Simulation summary

With r2SCAN+rVV10, we obtain for NbMo2NiB3 (Cmcm, #63) a ΔE_f of -0.62 eV/atom.

Calculations on KNbSe2 (P63/mmc, #194) with r2SCAN+rVV10 yield a ΔE_f of -1.20 eV/atom.

With r²SCAN, we obtain for NiSi5P4 (I-4) a ΔE_f of -0.23 eV/atom.

Calculations on CdSb8As (R3m, #160) with r2SCAN+rVV10 yield a ΔE_f of 0.04 eV/atom.

Calculations on Zr3C2 (P-3m1) with r²SCAN yield a ΔE_f of -0.85 eV/atom.

With r²SCAN, we obtain for La3MgN (Pm-3m, #221) a ΔE_f of -0.71 eV/atom.

With GGA-PBEsol, we obtain for LaPt2Be2C (I4/mmm, #139) a ΔE_f of -0.55 eV/atom.

With r2SCAN+rVV10, we obtain for Na2LiNbSe4 (C2, #5) a ΔE_f of -1.15 eV/atom.

With GGA-PBEsol, we obtain for W4CrSiB2 (I4/mcm, #140) a ΔE_f of -0.38 eV/atom.

Calculations on NbMoC2 (P63/mmc, #194) with r²SCAN yield a ΔE_f of -0.29 eV/atom.

With r2SCAN+rVV10, we obtain for AgScO2 (P63/mmc, #194) a ΔE_f of -2.53 eV/atom.

With r²SCAN, we obtain for TiMo (Pm-3m, #221) a ΔE_f of 0.00 eV/atom.

With r²SCAN, we obtain for Y4GaAlSi6 (P-6m2) a ΔE_f of -0.61 eV/atom.

Experiment gives IrO2 (P42/mnm) a formation enthalpy of -241.5 kJ/mol (298 K). With vdW-DF3-opt2, we obtain for rutile IrO2 a ΔE_f of -0.97 eV/atom.

Calculations on YScB4 (P6/mmm, #191) with r²SCAN yield a ΔE_f of -0.75 eV/atom.

Calculations on inverse perovskite Dy3InN with r²SCAN yield a ΔE_f of -1.19 eV/atom.

With r²SCAN, we obtain for NaRh2P2 (Amm2, #38) a ΔE_f of -0.75 eV/atom.

With r²SCAN, we obtain for ordered Na0.5Li1.5Pb (Pnma, #62) a ΔE_f of -0.34 eV/atom.

Calculations on Re3BeAlSi4 (P4/nmm, #129) with r²SCAN yield a ΔE_f of -0.45 eV/atom.

With r²SCAN, we obtain for Li5Mg2N3 (R-3m) a ΔE_f of -0.61 eV/atom.

Calculations on Cs3Rh6Pb2Bi4 (I4/mmm, #139) with r²SCAN yield a ΔE_f of -0.27 eV/atom.

With r2SCAN+rVV10, we obtain for Cs2HF (P4/mmm, #123) a ΔE_f of -1.58 eV/atom.

With r²SCAN, we obtain for AgS (R3m, #160) a ΔE_f of -0.02 eV/atom.

With r²SCAN, we obtain for CaMn2Bi2 (P21/m, #11) a ΔE_f of -0.39 eV/atom.

With rev-vdW-DF2, we obtain for Sr3CaTl2N2 (Amm2, #38) a ΔE_f of -0.64 eV/atom.

With r²SCAN, we obtain for VH2BO5 (Cc, #9) a ΔE_f of -2.00 eV/atom.

With r²SCAN, we obtain for YNiC (P42/mmc) a ΔE_f of -0.47 eV/atom.

Experimentally, NiSi2 (Fm-3m) has a formation enthalpy of -20.7 kcal/mol, or -0.299 eV/atom (CaF2 type). With r²SCAN, we obtain for NiSi2 (Fm-3m) a ΔE_f of -0.35 eV/atom.

Calculations on Li2CdF4 (Cmmm, #65) with r²SCAN yield a ΔE_f of -2.81 eV/atom.

Calculations on SiClF2 (P-1, #2) with r2SCAN+rVV10 yield a ΔE_f of -2.55 eV/atom.

Calculations on Cu2MgTe2 (P-3m1, #164) with r2SCAN+rVV10 yield a ΔE_f of -0.35 eV/atom.

Calculations on ThNi2Si2 (I4/mmm, #139) with GGA-PBEsol yield a ΔE_f of -0.91 eV/atom.